Calculations on Al$_{8}$PAs$_{6}$Sb [R3m] with HSE yield a computed energy band gap of 1.0 eV. Calculations on Hg4SSe2Te [P-4m2] with HISS+SOC (remark: doubtful: so small a gap may close between the k-points) yield a computed energy band gap of 0.1 eV. With AM05, we obtain for Sc$_{2}$AlN$_{3}$ [Immm] (at 10 GPa) a computed energy band gap of 0.3 eV. With PBE0, we obtain for LiTiPtIn [F$\bar{4}$3m] a computed energy band gap of 2.0 eV. Calculations on CaNiSi2 [R-3m] with GGA-PBEsol yield a computed energy band gap of 0.0 eV. With LAK, we obtain for GaB$_{2}$P$_{3}$ [P3m1] a computed energy band gap of 0.8 eV. Calculations on MgGaTlSe2Te2 [C2] with GGA-PBEsol yield a computed energy band gap of 0.3 eV. Calculations on Zr$_{2}$AuGa [I4/mmm] with HSE12 yield a computed energy band gap of 0.0 eV. Calculations on BeMg$_{4}$Se$_{5}$ [I$\bar{4}$] with PBEsol+D3(BJ) yield a computed energy band gap of 2.5 eV. With HSE, we obtain for Nb2S5 [Fdd2] a computed energy band gap of 1.4 eV. With HSE, we obtain for Ag$_{3}$VTe$_{4}$ [P$\bar{4}$3m] (-2% biaxial strain in the (110) plane) a computed energy band gap of 1.3 eV. With DFT-LDA, we obtain for SbO [P$\bar{3}$m1] a computed energy band gap of 0.0 eV.